First-principles data

With GGA-PBEsol, we obtain for Au5Cr (Cmmm) (under uniaxial strain of -2.4% in the [010] direction) a distance from gold to the furthest atom in its first coordination sphere of 2.927 Å and an average lateral strain of 1.132 %.